{"formula": "NiAs-type AlP", "sg": "P63/mmc", "case": "Ni substituting for Al, 1 in 18", "xc": "OFR2", "density of states within about 0.4 eV of the Fermi level [states/eV per atom]": 0.209}
{"formula": "orthorhombic Ga4N2PAs", "sg": "Amm2", "case": "antimony at the arsenic position (Sb_{As}), site fraction 1/6", "xc": "r2SCAN", "substitution energy [eV]": 1.80}
{"formula": "cubic CaCu3Sn4O12", "sg": "Im-3", "case": "neutral tin vacancy defect (Vac_{Sn}), 40-atom supercell", "xc": "r2SCAN", "mean outward shift of the defect site's first shell of neighbours [Å]": 0.130, "largest shift of a host atom [Å]": 0.958}
{"formula": "tetragonal YRh5SnP2", "sg": "P4/mmm", "xc": "r2SCAN", "density of states within about 0.4 eV of the Fermi level [states/eV per atom]": 0.384}
{"formula": "tetragonal Sc5CoAg4", "sg": "P4/mmm", "xc": "MACE-MPA-0 (machine-learned potential)", "volume [Å³/atom]": 19.3}
{"formula": "monoclinic CdSn2O2Br2", "sg": "C2/m", "xc": "r2SCAN-L", "electron effective mass [m_e]": 0.46}
{"formula": "SrCaSn6", "sg": "R-3m", "case": "(10-11) surface, 11.5 Å film", "xc": "PBEsol", "surface energy [J/m2]": 0.51}
{"formula": "orthorhombic AgCuAu2Sn2", "sg": "Immm", "case": "(1 0 0) facet, 7.9 Å thick film", "xc": "PBEsol", "remark": "doubtful", "density of states within about 0.2 eV of the Fermi level [states/eV per atom]": 0.280}